orthorhombic ordered GeZr0.5Hf0.5O3 (Pmm2) | r2SCANh | calculated minimum direct band gap: 2.837 eV
alpha-ZrSi | r2SCAN (remark: doubtful: it includes the strain energy of another functional's geometry) | formation energy from the elements: -0.98 eV per atom; vs measured: formation enthalpy = -35 kcal/mol, or -0.759 eV/atom (B27 orthorhombic)
Li2NaAs (Fm-3m) | PBE | formation energy from the elements: -0.60 eV per atom
monoclinic ordered Na0.5Li0.5AgIn2S4 (C2) | PBEsol | shortest bond length from In to its first coordination sphere: 2.449 Å | maximum first-shell In–neighbour separation r_max: 2.493 Å